Computed values

Task: estimate the DFT (r2SCAN) result for YInO3 (R3c).
Answer: formation energy per atom -2.81 eV/atom

Q: What does DFT (r2SCAN) give for KBrCl4 (P-1)?
A: The formation energy per atom is -0.82 eV/atom.